Within r2SCAN on HSE06 geometries, a Ni dopant on a Hf site (Ni_Hf) in monoclinic HfO2 [P21/c, #14] (charge -1, spin 1/2, about C1 symmetry, nucleus: Ni with 6 O at 1.86 to 2.22 Å, part of the defect and with the most spin) (remark: transition-metal guests' couplings missed their lab check; the ground state is unsure; the orbital term is left out, and may be large) is found to have a b(⁶¹Ni) (A∥ = a_iso + 2b) of -61.6 MHz.